Calculated properties

[PBEsol] wurtzite AlN with Mg on 25% of the cation sites and Hf on 25% of the cation sites, with the dopants confined to every second basal plane, stress-free, Al24Mg12Hf12N48 cell, uniform polarization reversal through the layered hexagonal structure (remark: not checked against measurements): ferroelectric switching barrier = 33.1 meV per formula unit, energy of the polarization-reversed state with respect to the starting state, for a fixed dopant arrangement = 0.0 meV per formula unit, Ps = ΔP/2 along the c axis = 111.2 μC/cm2